Simulation summary

compound; symmetry; case; functional; result
(001) Ca2 O3 Sc1 surface; Immm, #71; -; r²SCAN+rVV10; surface energy 1.0 J/m²
Sb3 Si1 Zr5; P63/mcm, #193; -; the Boltzmann equation for a metal (on r²SCAN's electron-phonon coupling, with PBEsol's spin-orbit correction); "mean free path of electrons at 300 K in r2SCAN, with any correction for spin-orbit coupling 5.4 nm; phonon-limited resistivity at 300 K 61.01 μΩ cm; resistivity at 300 K of a square wire 8 nm wide in r2SCAN, with any correction for spin-orbit coupling 65.0 μΩ cm; Drude lifetime of the electrons at 300 K in r2SCAN, with any correction for spin-orbit coupling 13.2 fs; ratio of the highest to the lowest resistivity by direction in r2SCAN, with any correction for spin-orbit coupling 1.91; phonon-limited resistivity at 300 K along the best direction in r2SCAN, with any correction for spin-orbit coupling 41.59 μΩ cm"
Dy2 Mn1 O6 Pd1; P21/c, #14; -; r²SCANh; formation energy -2.7 eV per atom
TiNb4C4; C2/m; -; DFT (r2SCAN); "shear modulus 164 GPa; Young's modulus 401 GPa"
OsAl2; I4/mmm; -; DD-RSH-CAM with spin-orbit coupling; calculated excess of the least direct gap over the band gap by DD-RSH-CAM 0.99 eV
Li2 Se3 Sn2; C2/c, #15; -; DFT (r2SCAN); bulk modulus 18 GPa
Co1 Mn1; Pm-3m, #221; -; DFT (r2SCAN); volume 12 Å³ per atom
hollandite KRu4O8; -; compare: elements; RPBE; band gap in RPBE 0.00 eV